Computed values

When cubic strontium hexafluoroplumbate (SrPbF6) (space group Fm-3m) is calculated with SCAN+rVV10, the calculated band-gap energy is 4.56 eV.